Computed values

The (001) surface of BaMg11Ag (space group C2/m) was studied in RPBE (remark: on the Mg side of (001), next to Mg, at a higher saddle than the lowest, with the bond at 1.19 Å), where its transition-state energy E_TS for dissociative adsorption of N2 with the RPBE functional equals 0.52 eV.
Within RPBE, the (010) surface of ordered W0.5Mo0.5 (space group Cmmm) (remark: on (010), next to Mo and W, at a higher saddle than the lowest, with the bond at 1.19 Å) is found to have a transition-state energy E_TS for dissociative adsorption of N2 with the RPBE functional of -0.11 eV.
The (100) surface of SrNi2Si (space group Pmmn) was studied in RPBE (remark: on (100), next to Ni, Si and Sr, at a higher saddle than the lowest, with the bond at 1.43 Å), where its transition-state energy E_TS for dissociative adsorption of N2 with the RPBE functional equals 1.49 eV.
Within RPBE, the (111) surface of La2AgSi3 (space group Fmmm) (remark: on (111), next to La and Si, at a higher saddle than the lowest, with the bond at 1.30 Å) is found to have a transition-state energy E_TS for dissociative adsorption of N2 with the RPBE functional of 0.93 eV.